Calculated properties

With r2SCAN+rVV10, we obtain for an 8-layer MoS$_{2}$ slab with the stacking sequence AbA BcB CaC AbA BcB CaC AbA BcB (stacking notation starts at the bottom, capitals mark anions) (remark: not checked against measurements) a mean on-site electrostatic potential of layer 8 with respect to that of layer 7 (layers labeled from the bottom) of -63.3 mV and a 2D electron density gained by layer 8 from layer 7 beneath it of 1.81 ×10¹² cm⁻².